Calculated properties

formula & space group & method & volume [Å³/atom] \\
\hline
TiNbO4 & Cmmm & CHGNet 0.3.0 (machine-learned potential) & 11.5 \\